DFT results

| Crystal | Case | Functional | Shortest bond from adsorbate Ir to surface Ir [Å] | Maximum Ir–C bond distance in the adsorbate [Å] | Maximum C–H bond distance in the adsorbate [Å] | Longest carbon-carbon bond length in the adsorbate [Å] |
|---|---|---|---|---|---|---|
| Ir(CH2CCH2) adsorbed on Ir(111) precovered with 5.8 N per nm² | 1.03 nm² cell | rev-vdW-DF2 | 2.66 | 2.13 | 1.10 | 1.41 |